Task: estimate the r²SCAN+rVV10 result for C2/m TaAs2(20-1) on P-3m1 CaMg2Bi2(10-11).
Answer: d_min (film–substrate) 2.65 Å and interface dipole Δ 1.43 eV

Q: What does r²SCAN+rVV10 give for cubic ScPt3 (110)/hexagonal LiO (11-20), lattice match 2?
A: The d_min (film–substrate) is 1.90 Å and the interface dipole Δ is -0.394 eV.

Q: What does r²SCAN with HSE06 band edges give for Ir3Ta deposited on amorphous ZrO2 (remark: a learned potential made the glass; doubtful)?
A: The barrier height Φ_Bp is 3.40 eV.

Q: What does r²SCAN+rVV10 with HSE06 band edges give for Pb (111) bonded to YVO4 (110)?
A: The barrier height Φ_Bn is 0.333 eV.